{"compound": "otherwise H-covered Si(001)-2×1 with rebonded SB steps", "system": "reaction GeH3SiH3(g) → GeH2SiH3* + H* (dissociative adsorption) at two neighbouring rebonded atoms at a step's foot (bare Si and bare Si), 4.73 nm² cell", "method": "rev-vdW-DF2//r2SCAN+rVV10", "remark": "r2SCAN+rVV10 missed its lab check on barriers", "activation energy with respect to the adsorbed reactant [eV]": 0.02, "TS energy vs. separated reactants [eV]": -0.65, "reverse barrier height Eb,rev [eV]": 2.06, "energetic span δE, max(Ej − Ei) with state j after state i [eV]": 0.02}
{"compound": "β-Si3N4(0001) with 6.0 NH2 and 6.0 NH per nm²", "system": "etch step (*N)2(*NH)Si(OCH3) + HF(g) → (*N)2SiF(OCH3)···*NH2 (HF adding across the Si-N back bond (to *NH)), 1.50 nm² cell", "method": "RPBE//r2SCAN+rVV10", "remark": "r2SCAN+rVV10 missed its lab check on barriers", "reaction barrier measured from the adsorbed initial state [eV]": 1.57, "ETS (relative to separated reactants) [eV]": 1.13, "back-reaction barrier [eV]": 0.30}
{"compound": "amorphous SiO2 surface with 1.4 free OH/nm²", "system": "etch step (*O)2SiF2 + HCl(g) → (*O)SiClF2 + *OH (HCl breaking the Si-O back bond; once the site has reacted with 1 HF), at the Si that starts bonded to F at 1.58, F at 1.58, O at 1.59 and O at 1.60 Å, whose 1.60 Å bond breaks, 1.45 nm² cell", "method": "rev-vdW-DF2//r2SCAN+rVV10", "remark": "r2SCAN+rVV10 missed its lab check on barriers; one patch of a glass that a learned potential made; one site of one small amorphous model; the surface is metastable, as it has a lower form", "reaction barrier measured from the adsorbed initial state [eV]": 1.11, "ETS (relative to separated reactants) [eV]": 0.81, "back-reaction barrier [eV]": 0.61, "overall barrier height (largest energy of any state relative to any preceding state) [eV]": 1.11}
{"compound": "Si0.5Ge0.5(100)-(2×1):Cl (1 Cl per dimer atom)", "system": "reaction SiH2Cl2 → SiH2Cl* + Cl* (opening one of the surface's Si-Ge bonds), 1.22 nm² cell", "method": "rev-vdW-DF2//r2SCAN+rVV10", "remark": "r2SCAN+rVV10 missed its lab check on barriers; a lower path may exist; one random arrangement of the alloy", "energy barrier with respect to the adsorbed state [eV]": 2.22, "apparent activation energy relative to the separated reactants [eV]": 1.99}